[DFT-PBEsol] NiAg (R-3m): magnetic moment per atom = 0.16 μ_B/atom
[DFT-PBEsol] SrCoOTe (Cmcm): magnetic moment per atom = 0.20 μ_B/atom